Computed values

GaAl2P3 (space group Cc) by GGA-PBE => energy relative to the Imm2 order -0.026 meV/atom